Relaxed structures from a DFT study of Ti on Ga's site at the As core of the 30° Shockley partial in GaAs (F-43m)

They can include metastable forms and reference structures, such as a clean host or a free molecule. Learned potentials proposed many of the starting structures, and made any amorphous part.

The defect in the dipole's cell (As288Ga287Ti, charge -2, net moment 1 μB), relaxed in r2SCAN:
576
Lattice="21.4436 -19.6645 0.9696 20.3312 19.6645 -0.8532 0 0 16.0337" pbc="T T T"
As 12.492 9.401 -0.373
Ga 28.726 10.23 -0.276
As 17.186 6.119 -0.199
As 24.151 6.123 -0.154
Ga 19.505 6.932 -0.159
Ga 26.456 6.94 -0.203
As 19.486 9.389 -0.167
As 26.428 9.389 -0.202
Ga 14.825 10.21 -0.242
Ga 21.802 10.205 -0.155
As 14.853 12.673 -0.209
Ga 24.214 3.671 -0.103
As 21.806 12.659 -0.115
Ga 17.185 13.485 -0.13
Ga 24.118 13.479 -0.137
As 24.14 15.931 -0.056
Ga 15.136 0.365 0.029
As 17.246 15.941 -0.041
Ga 19.577 16.776 -0.009
As 12.895 -0.507 0.09
Ga 26.86 -2.856 0.23
Ga 12.994 -2.926 0.313
As 31.643 -3.582 0.391
Ga 10.732 -6.287 0.484
Ga 31.624 -6.065 0.488
As 10.75 -3.886 0.508
As 8.395 -7.007 0.613
Ga 6.109 -2.898 0.752
Ga 34 -2.806 0.861
As 6.115 -0.433 0.958
Ga 3.887 0.437 1.005
As 41.2 -0.425 1.116
Ga 38.919 0.412 1.169
As 4.217 2.883 1.213
As 34.162 -0.364 1.283
Ga 6.591 3.672 1.277
As 6.638 6.137 1.369
Ga 34.489 3.749 1.511
As 34.528 6.189 1.543
Ga 8.987 6.921 1.532
As 11.414 2.771 1.64
Ga 11.328 10.251 1.604
As 32.189 2.997 1.677
As 13.681 6.113 1.699
Ga 29.909 6.999 1.677
As 29.894 9.435 1.704
Ga 13.724 3.646 1.76
Ga 27.677 3.681 1.849
As 27.622 6.136 1.793
Ga 16.006 6.933 1.79
As 15.997 9.394 1.776
As 22.961 9.387 1.845
Ga 18.322 10.208 1.835
Ga 25.271 10.203 1.812
As 25.264 12.65 1.849
As 9.546 -0.645 1.908
As 18.425 2.851 1.887
As 25.38 2.857 1.905
Ga 20.735 3.666 1.906
As 20.677 6.12 1.854
Ga 22.988 6.935 1.851
As 18.338 12.665 1.876
Ga 20.659 13.485 1.9
As 23.221 -0.42 2.04
As 30.043 -0.405 1.952
Ga 18.575 0.4 2.043
Ga 25.518 0.404 2.003
As 20.705 15.94 1.987
Ga 23.022 16.774 1.974
As 16.289 -0.424 2.07
Ga 11.761 0.339 2.051
As 18.725 -16.789 2.214
Ga 21.039 -15.958 2.182
As 21.046 -3.687 2.183
Ga 16.411 -2.874 2.207
Ga 23.355 -2.871 2.185
As 21.107 -13.502 2.254
Ga 16.501 -12.669 2.316
Ga 23.43 -12.685 2.264
As 16.505 -10.221 2.338
As 23.452 -10.228 2.288
Ga 18.814 -9.406 2.291
Ga 25.778 -9.414 2.33
As 18.793 -6.955 2.272
As 25.769 -6.956 2.301
Ga 21.103 -6.139 2.253
As 14.133 -3.735 2.312
As 28.052 -3.676 2.278
Ga 30.372 -2.818 2.316
Ga 14.168 -6.175 2.356
Ga 28.094 -6.133 2.37
Ga 32.169 0.657 2.378
As 30.45 -10.261 2.469
Ga 11.883 -9.448 2.469
As 11.873 -7.016 2.496
As 32.792 -6.934 2.528
Ga 9.562 -3.021 2.465
Ga 7.238 -6.2 2.637
As 7.249 -3.765 2.703
Ga 35.134 -6.151 2.754
As 35.189 -3.692 2.844
Ga 37.545 -2.891 2.943
Ga 7.493 0.384 2.853
As 2.796 -0.425 3.001
Ga 0.525 0.419 3.051
As 37.783 -0.437 3.158
Ga 35.504 0.366 3.252
As 7.792 2.819 3.277
As 35.614 2.855 3.465
Ga 10.177 3.574 3.573
As 10.162 6.067 3.567
Ga 33.38 6.994 3.569
As 12.494 9.402 3.636
Ga 31.083 3.851 3.693
As 31.051 6.264 3.686
Ga 12.49 6.923 3.678
Ga 28.739 10.23 3.73
As 14.926 2.843 3.814
As 28.841 2.864 3.841
As 17.187 6.121 3.811
Ga 26.463 6.951 3.803
As 19.489 9.391 3.841
As 26.434 9.4 3.805
Ga 14.825 10.216 3.768
As 14.846 12.681 3.802
As 21.913 2.853 3.922
Ga 17.243 3.663 3.873
Ga 24.214 3.671 3.903
As 24.158 6.125 3.852
Ga 19.507 6.935 3.85
Ga 21.806 10.21 3.853
As 21.817 12.666 3.892
Ga 17.179 13.487 3.883
Ga 24.133 13.489 3.87
As 24.177 15.945 3.946
As 19.764 -0.419 4.048
As 26.63 -0.419 4.05
Ga 15.09 0.393 4.048
Ga 22.056 0.401 4.032
Ga 28.913 0.384 3.976
As 17.234 15.943 3.98
Ga 19.564 16.774 4.007
As 12.798 -0.453 4.136
As 22.179 -16.783 4.18
Ga 17.576 -15.964 4.236
Ga 24.514 -15.956 4.193
As 17.58 -3.692 4.213
As 24.533 -3.691 4.213
Ga 19.878 -2.87 4.178
Ga 26.848 -2.863 4.246
As 17.641 -13.506 4.303
As 24.586 -13.499 4.27
Ga 19.952 -12.685 4.268
Ga 26.923 -12.692 4.333
As 19.968 -10.229 4.293
As 26.953 -10.226 4.347
Ga 22.285 -9.412 4.288
As 15.334 -6.972 4.349
As 22.269 -6.957 4.267
Ga 17.633 -6.142 4.278
Ga 24.588 -6.144 4.29
Ga 12.952 -2.899 4.294
As 13.051 -10.238 4.45
Ga 15.353 -9.415 4.358
Ga 29.288 -9.41 4.448
As 29.299 -6.934 4.399
As 31.658 -3.582 4.395
Ga 10.697 -6.168 4.495
Ga 31.629 -6.066 4.493
As 10.665 -3.719 4.513
As 8.394 -6.994 4.623
Ga 6.167 -2.898 4.752
Ga 34.038 -2.845 4.854
As 6.351 -0.435 4.88
Ga 32.253 0.652 4.861
Ga 4.055 0.412 4.962
As 41.146 -0.425 5.152
Ga 38.862 0.413 5.216
As 4.244 2.872 5.211
As 34.373 -0.431 5.28
Ga 6.606 3.664 5.278
As 6.648 6.132 5.367
Ga 34.509 3.754 5.489
Ga 8.992 6.921 5.539
As 32.226 2.977 5.641
As 34.536 6.193 5.55
Ga 11.328 10.253 5.612
As 11.394 2.795 5.665
As 13.68 6.114 5.713
Ga 29.904 7.013 5.717
As 29.893 9.447 5.726
Ga 13.722 3.646 5.785
Ga 27.669 3.688 5.827
As 27.618 6.143 5.802
Ga 16.007 6.934 5.8
As 15.999 9.395 5.782
Ga 18.325 10.208 5.842
Ga 25.273 10.206 5.821
As 30.24 -0.348 5.946
As 18.435 2.855 5.898
As 25.375 2.858 5.914
Ga 20.743 3.669 5.916
As 20.681 6.123 5.861
Ga 22.992 6.937 5.856
As 22.963 9.39 5.853
As 18.345 12.665 5.881
As 25.267 12.654 5.861
Ga 20.667 13.488 5.905
As 16.305 -0.422 6.048
Ga 18.59 0.403 6.03
Ga 25.485 0.404 6.039
As 20.722 15.943 5.987
Ga 23.043 16.782 5.972
As 23.199 -0.422 6.061
Ga 11.595 0.365 6.105
As 18.713 -16.788 6.227
Ga 21.032 -15.958 6.195
As 21.044 -3.688 6.197
Ga 16.406 -2.872 6.204
Ga 23.352 -2.873 6.197
As 21.104 -13.502 6.265
Ga 16.507 -12.668 6.323
Ga 23.426 -12.68 6.274
As 23.453 -10.222 6.296
Ga 18.816 -9.405 6.303
Ga 25.78 -9.408 6.339
As 18.793 -6.955 6.285
As 25.777 -6.947 6.308
Ga 21.102 -6.14 6.265
As 14.118 -3.708 6.295
As 28.075 -3.655 6.281
Ga 30.4 -2.781 6.314
As 16.509 -10.222 6.353
Ga 14.163 -6.155 6.351
Ga 28.104 -6.117 6.374
As 30.451 -10.261 6.476
Ga 11.881 -9.435 6.459
As 11.869 -7 6.466
As 32.789 -6.932 6.538
Ga 9.54 -2.962 6.587
Ga 7.24 -6.192 6.652
As 7.243 -3.757 6.737
Ga 35.13 -6.148 6.773
As 35.174 -3.689 6.879
Ga 37.526 -2.879 6.963
As 2.869 -0.417 6.952
Ga 0.585 0.417 7.017
Ga 7.412 0.402 6.965
As 9.584 -0.598 7.05
As 37.699 -0.419 7.212
Ga 35.407 0.445 7.339
As 7.766 2.84 7.299
As 35.598 2.902 7.485
Ga 10.161 3.582 7.605
As 10.157 6.075 7.58
Ga 33.374 6.997 7.575
As 12.494 9.408 7.643
Ga 31.084 3.733 7.678
As 31.071 6.184 7.683
Ga 12.487 6.929 7.688
Ga 28.729 10.243 7.741
As 14.941 2.846 7.825
As 28.812 2.888 7.839
As 17.194 6.13 7.82
Ga 26.459 6.946 7.814
As 26.432 9.396 7.815
Ga 14.829 10.214 7.775
As 14.856 12.676 7.807
Ga 28.998 0.444 7.911
As 21.915 2.853 7.934
Ga 17.25 3.673 7.881
Ga 24.217 3.674 7.913
As 24.154 6.127 7.863
Ga 19.512 6.94 7.858
As 19.492 9.396 7.85
Ga 21.808 10.213 7.862
As 21.816 12.668 7.902
Ga 17.188 13.487 7.886
Ga 24.129 13.492 7.88
As 26.699 -0.407 8.028
Ga 15.166 0.394 8.044
Ga 22.036 0.4 8.048
As 17.252 15.943 7.975
As 24.164 15.945 7.959
Ga 19.585 16.776 8.008
As 12.905 -0.432 8.078
As 19.744 -0.418 8.059
As 22.192 -16.784 8.179
Ga 24.526 -15.96 8.191
As 17.566 -3.688 8.22
As 24.543 -3.684 8.219
Ga 19.867 -2.869 8.186
Ga 26.86 -2.856 8.247
Ga 17.579 -15.959 8.252
As 17.641 -13.503 8.315
As 24.59 -13.502 8.271
Ga 19.953 -12.683 8.279
Ga 26.927 -12.697 8.333
As 19.973 -10.227 8.302
Ga 22.289 -9.409 8.298
As 22.275 -6.954 8.275
Ga 17.623 -6.138 8.286
Ga 24.594 -6.139 8.296
Ga 12.958 -2.885 8.299
As 26.953 -10.229 8.352
Ga 15.342 -9.409 8.364
Ga 29.284 -9.401 8.448
As 15.319 -6.962 8.353
As 29.294 -6.928 8.406
As 31.643 -3.581 8.406
As 13.034 -10.222 8.458
Ga 10.733 -6.243 8.507
Ga 31.624 -6.064 8.503
As 10.72 -3.837 8.521
As 8.401 -6.991 8.632
Ga 6.137 -2.866 8.771
Ga 33.999 -2.806 8.877
As 6.228 -0.403 8.958
Ga 3.969 0.422 9.003
As 41.214 -0.425 9.132
Ga 38.93 0.411 9.186
As 4.225 2.879 9.225
As 34.16 -0.364 9.3
Ga 6.589 3.675 9.294
As 6.641 6.143 9.38
Ga 34.489 3.749 9.527
Ga 8.98 6.952 9.535
As 34.529 6.19 9.559
Ga 11.329 10.26 9.619
As 11.413 2.802 9.673
As 32.189 2.998 9.694
As 13.687 6.128 9.718
Ga 29.91 7.006 9.694
As 29.895 9.443 9.72
Ga 13.726 3.662 9.787
As 27.623 6.14 9.81
Ga 16.012 6.942 9.809
As 16.002 9.402 9.793
Ga 25.275 10.211 9.829
As 18.435 2.857 9.908
As 25.382 2.858 9.923
Ga 20.742 3.671 9.925
Ga 27.678 3.684 9.866
As 20.681 6.125 9.871
Ga 22.992 6.94 9.867
As 22.965 9.393 9.862
Ga 18.326 10.214 9.852
As 18.343 12.671 9.892
As 25.271 12.659 9.867
Ga 20.665 13.49 9.916
As 9.542 -0.593 9.993
As 30.042 -0.405 9.969
Ga 25.519 0.405 10.02
As 20.716 15.945 10.003
Ga 23.037 16.781 9.988
As 16.308 -0.416 10.077
As 23.221 -0.419 10.057
Ga 11.745 0.367 10.072
Ga 18.589 0.406 10.053
As 18.729 -16.789 10.23
Ga 21.044 -15.96 10.198
As 21.046 -3.686 10.2
Ga 16.402 -2.867 10.22
Ga 23.355 -2.87 10.201
As 21.11 -13.504 10.271
Ga 16.501 -12.668 10.333
Ga 23.432 -12.686 10.28
As 23.454 -10.228 10.304
Ga 18.815 -9.405 10.308
Ga 25.779 -9.415 10.345
As 18.793 -6.954 10.288
As 25.77 -6.957 10.318
Ga 21.103 -6.138 10.27
As 14.112 -3.701 10.307
As 28.052 -3.676 10.295
Ga 30.372 -2.818 10.333
As 16.506 -10.22 10.355
Ga 14.158 -6.147 10.364
Ga 28.094 -6.133 10.386
Ga 32.168 0.658 10.394
As 30.447 -10.239 10.477
Ga 11.879 -9.423 10.49
As 11.863 -6.985 10.522
As 32.794 -6.928 10.543
Ga 9.562 -2.944 10.513
Ga 7.244 -6.182 10.655
As 7.262 -3.747 10.726
Ga 35.136 -6.147 10.769
As 35.191 -3.69 10.86
Ga 37.548 -2.89 10.958
As 2.84 -0.419 11.004
Ga 7.554 0.406 10.953
Ga 0.558 0.417 11.059
As 37.785 -0.436 11.171
Ga 35.505 0.367 11.266
As 7.786 2.855 11.299
As 35.616 2.855 11.48
Ga 10.156 3.654 11.576
As 10.153 6.124 11.563
Ga 33.38 6.997 11.582
Ga 31.083 3.852 11.709
As 31.051 6.266 11.701
Ga 12.492 6.94 11.692
As 12.497 9.416 11.651
Ga 28.742 10.237 11.747
As 14.934 2.852 11.829
As 17.192 6.128 11.829
Ga 26.465 6.955 11.82
As 26.437 9.404 11.822
Ga 14.828 10.224 11.784
As 14.849 12.687 11.819
As 21.915 2.854 11.941
As 28.841 2.865 11.858
Ga 17.245 3.671 11.89
Ga 24.215 3.673 11.921
As 24.16 6.127 11.87
Ga 19.51 6.94 11.867
As 19.491 9.395 11.858
Ga 21.808 10.213 11.87
As 21.818 12.668 11.909
Ga 17.182 13.49 11.899
Ga 24.133 13.492 11.887
Ga 22.054 0.402 12.05
Ga 28.912 0.384 11.993
As 17.236 15.946 11.995
As 24.177 15.947 11.967
Ga 19.567 16.776 12.02
As 12.836 -0.41 12.13
As 19.762 -0.417 12.067
As 26.629 -0.42 12.068
Ga 15.111 0.397 12.05
As 22.185 -16.784 12.195
Ga 24.52 -15.958 12.205
As 17.576 -3.69 12.224
As 24.533 -3.692 12.23
Ga 19.874 -2.868 12.192
Ga 17.578 -15.965 12.252
As 17.643 -13.506 12.319
As 24.589 -13.5 12.286
Ga 19.954 -12.685 12.283
Ga 26.926 -12.691 12.346
As 19.97 -10.228 12.309
Ga 22.286 -9.412 12.305
As 22.27 -6.957 12.283
Ga 17.631 -6.138 12.292
Ga 24.589 -6.145 12.306
Ga 12.954 -2.852 12.306
Ga 26.848 -2.864 12.263
As 26.954 -10.225 12.364
Ga 15.351 -9.406 12.369
As 15.329 -6.961 12.355
As 29.299 -6.93 12.417
As 31.659 -3.58 12.412
As 13.051 -10.234 12.46
Ga 29.288 -9.406 12.465
Ga 10.694 -6.125 12.531
Ga 31.63 -6.064 12.51
As 8.399 -6.984 12.639
As 10.658 -3.664 12.568
Ga 6.167 -2.896 12.771
Ga 34.039 -2.844 12.871
As 6.346 -0.434 12.932
Ga 32.252 0.653 12.877
Ga 4.053 0.415 13
As 41.154 -0.423 13.155
Ga 38.868 0.413 13.225
As 4.241 2.876 13.23
As 34.374 -0.43 13.295
Ga 6.598 3.676 13.296
As 6.646 6.14 13.388
Ga 34.51 3.754 13.504
As 11.359 2.836 13.599
As 34.537 6.192 13.563
Ga 8.991 6.929 13.557
Ga 11.328 10.256 13.631
As 32.227 2.977 13.657
As 13.681 6.12 13.724
Ga 29.904 7.011 13.732
As 29.893 9.444 13.741
Ga 13.693 3.65 13.783
Ga 27.669 3.687 13.844
As 27.618 6.141 13.818
Ga 16.006 6.937 13.816
As 15.999 9.398 13.799
Ga 25.27 10.202 13.838
As 18.432 2.853 13.915
As 25.374 2.857 13.931
Ga 20.739 3.667 13.934
As 20.679 6.121 13.878
Ga 22.99 6.935 13.873
As 22.961 9.387 13.87
Ga 18.324 10.209 13.859
As 25.261 12.649 13.879
As 18.343 12.665 13.898
Ga 20.664 13.487 13.921
As 30.241 -0.349 13.963
As 20.715 15.942 14.004
Ga 23.032 16.78 13.989
As 16.303 -0.424 14.066
As 23.196 -0.423 14.08
Ga 18.585 0.401 14.052
Ga 25.482 0.404 14.057
As 18.715 -16.787 14.243
Ga 21.034 -15.958 14.209
As 21.041 -3.688 14.212
Ga 16.405 -2.873 14.219
Ga 23.35 -2.873 14.213
Ti 11.495 0.35 14.158
As 21.105 -13.502 14.281
Ga 16.507 -12.666 14.337
Ga 23.428 -12.68 14.289
As 23.454 -10.223 14.313
Ga 18.815 -9.404 14.318
As 18.791 -6.954 14.299
As 25.778 -6.948 14.326
Ga 21.101 -6.139 14.28
As 14.118 -3.707 14.303
As 28.075 -3.657 14.299
Ga 30.4 -2.782 14.332
As 16.508 -10.218 14.364
Ga 25.782 -9.409 14.356
Ga 14.165 -6.15 14.363
Ga 28.105 -6.119 14.394
As 30.45 -10.255 14.496
Ga 11.883 -9.441 14.471
As 11.874 -7.008 14.476
As 32.79 -6.93 14.556
Ga 7.235 -6.205 14.667
Ga 9.52 -2.962 14.679
Ga 35.13 -6.147 14.79
As 7.229 -3.772 14.759
As 35.174 -3.688 14.895
Ga 37.526 -2.878 14.978
As 2.842 -0.417 14.972
Ga 0.564 0.418 15.033
Ga 7.314 0.389 15.053
As 37.701 -0.418 15.223
As 7.746 2.828 15.315
As 9.477 -0.599 15.364
Ga 35.408 0.445 15.353
As 35.598 2.903 15.501
Ga 10.156 3.563 15.583
As 10.153 6.062 15.597
Ga 33.376 6.99 15.589
Ga 31.084 3.731 15.694
As 31.071 6.182 15.699
Ga 12.483 6.92 15.701
As 14.919 2.824 15.827
Ga 28.998 0.443 15.927
As 28.812 2.887 15.856
Ga 17.229 3.66 15.892
As 26.699 -0.408 16.044
As 21.912 2.85 15.951
As 19.738 -0.419 16.082
Ga 22.03 0.398 16.068
As 22.187 -16.784 16.198
Ga 24.521 -15.958 16.208
As 17.567 -3.69 16.235
As 24.542 -3.684 16.235
Ga 19.866 -2.87 16.203
Ga 17.578 -15.958 16.267
As 17.64 -13.501 16.33
As 24.589 -13.5 16.289
Ga 19.953 -12.683 16.294
As 19.972 -10.227 16.318
Ga 22.288 -9.409 16.314
As 22.274 -6.954 16.291
Ga 17.624 -6.14 16.303
Ga 24.594 -6.139 16.313
Ga 26.927 -12.696 16.354
As 26.953 -10.229 16.373
Ga 15.343 -9.412 16.378
As 15.32 -6.965 16.366
As 29.295 -6.933 16.427
As 13.037 -10.231 16.469
Ga 29.286 -9.408 16.474
